First-principles data

When aluminum-site hafnium next to interstitial hydrogen (Hf_Al–H_i) in wurtzite aluminum nitride (P63mc) (charge +1, spin 1/2, about Cs symmetry, nucleus: Al with 4 N at 1.88 to 1.90 Å, 3.91 Å from the atom with the most spin, mean of 2 alike) is calculated with DD-PBE0 on HSE06 geometries (remark: this charge is never the stable one; the sign means little, as η is near 1), the quadrupole coupling eQVzz/h of ²⁷Al is 2.00 MHz.